{"formula": "InGaZnO₄", "sg": "P2/m", "case": "Os dopant on a Ga site (OsGa), row-ordered Ga/Zn, charge state +3, S = 1, approximately Cs symmetry", "xc": "DD-PBE0 on HSE06 geometries", "net spin on all the Ga atoms [electrons]": 0.01, "net spin on all the In atoms [electrons]": 0.01, "net spin on all the O atoms [electrons]": 0.75, "net spin on all the Os atoms [electrons]": 1.23, "net spin on all the Zn atoms [electrons]": 0.01}